crystal  symmetry  case  theory  result  experiment
cubic K2SnF6  Fm-3m, cubic  -  PBE  density ρ 3.11 g/cc; decomposition energy (negative if stable) 45 meV/atom; cohesive energy E_c 4.02 eV atom⁻¹  -
cubic CaCo2  Fd-3m, cubic  -  PBE  enthalpy of formation 0.1 eV atom⁻¹  -
monoclinic Mn2SiN3  Cc, monoclinic  -  r2SCAN  enthalpy of formation -0.8 eV atom⁻¹  -
trigonal AgYTe2  P3m1, trigonal  -  r2SCAN  shear modulus μ 14 GPa; E 38 GPa  -
Na2CuTaTe4  I222  -  r2SCAN+rVV10  density ρ 5.49 g/cc; decomposition energy (negative if stable) 110 meV/atom; cohesive energy E_c 3.61 eV atom⁻¹  -
orthorhombic Mn2O3  Pca21, orthorhombic  -  r2SCAN+U  calculated bandgap 0.3 eV  Mn2O3 (ζ, perovskite, P-1): band gap = 0.45 eV (direct)
hexagonal Sc3Ni2Al3Ge  P-6, hexagonal  -  r2SCAN  enthalpy of formation -0.7 eV atom⁻¹  -
monoclinic Ba2YBiO6  C2/m, monoclinic  -  PBE  enthalpy of formation -2.4 eV atom⁻¹  -
tetragonal CsN3  -  -  r2SCAN  r2SCAN-calculated ε_inf 2.61  -
Cd4Te3Se  I-42m  -  HSE06  calculated bandgap 1.4 eV  -
tetragonal LaBi2O4Cl  P4/mmm, tetragonal  -  r2SCAN  density ρ 7.62 g/cc; decomposition energy (negative if stable) -38 meV/atom; cohesive energy E_c 4.82 eV atom⁻¹  -
rhombohedral Y2Pt2GeI  R-3m, rhombohedral  no spin  HSE06+D3  enthalpy of formation -1.1 eV atom⁻¹  -
NaCl-type ZrB  -  -  PBE  volume per atom 15 A^3/atom  -
triclinic Rb2V5O10  P1, triclinic  -  r2SCAN+U  enthalpy of formation -2.4 eV atom⁻¹  -
MnO2  R-3m  -  r2SCAN+U  density ρ 4.37 g/cc; decomposition energy (negative if stable) 52 meV/atom  MnO2 (pyrolusite, P42/mnm): density = 5 g/cm³
trigonal La6Sn3I2Cl4  P-3m1, trigonal  -  r2SCAN+rVV10  total magnetic moment per atom 0.0 μB/atom  -
monoclinic (C3H3N3)2(I2)  C2/m, monoclinic  -  HSE06  calculated smallest direct band-gap energy E_g,dir 3.71 eV  -
trigonal Cd3Si13P12Cl10  P31m, trigonal  -  r2SCAN+rVV10  density ρ 2.64 g/cc; decomposition energy (negative if stable) 30 meV/atom; cohesive energy E_c 3.83 eV atom⁻¹  -
cubic Mg6MnO8  Fm-3m, cubic  -  r2SCAN+U  enthalpy of formation -2.9 eV atom⁻¹  -
monoclinic FeS2O6F2  C2, monoclinic  -  B3LYP  calculated bandgap 3.9 eV  -
cubic CsSn2O3F3  F-43m, cubic  -  r2SCAN  enthalpy of formation -2.3 eV atom⁻¹  -
Y6NiZnSn  Immm  -  r2SCAN  volume per atom 27 A^3/atom  -
MnHfO3  Pnma  -  r2SCAN+U  density ρ 7.95 g/cc; decomposition energy (negative if stable) 40 meV/atom  -
tetragonal BaCrCl4  I41/a, tetragonal  -  PBE  calculated smallest direct band-gap energy E_g,dir 0.84 eV  -
orthorhombic HgAuSCl  Pbcm, orthorhombic  -  HSE06  calculated smallest direct band-gap energy E_g,dir 3.00 eV  -
orthorhombic Si2O3(OH)2·2H2O  Fdd2, orthorhombic  -  DD-r2SCANH  difference between the lowest direct and fundamental band gaps (E_dir − E_g) in DD-r2SCANH 0.00 eV  -
Ag2SnTe3  P-3m1  -  r2SCAN+rVV10  total magnetic moment per atom 0.0 μB/atom  -
Mo3O3Cl11  Cm  -  r2SCAN  enthalpy of formation -1.3 eV atom⁻¹  -
VW4C5  P-6m2  -  r2SCAN  maximum local magnetic moment 0.52 Bohr magnetons; μ_0M_s 0.00 T; Fermi-level spin polarization magnitude 0.0 %; lowest energy among non-FM spin configurations, referenced to FM 0.0 meV per magnetic atom  -
rhombohedral RbFePdF6  R-3m, rhombohedral  -  r2SCAN+U  density ρ 4.33 g/cc; decomposition energy (negative if stable) 32 meV/atom  -
Co3Ni2Be4P  P4/nmm  -  r2SCAN  enthalpy of formation -0.4 eV atom⁻¹  -
rhombohedral ordered Ba0.5Sr0.5CO3  R-3c, rhombohedral  -  r2SCAN  calculated bandgap 5.1 eV  -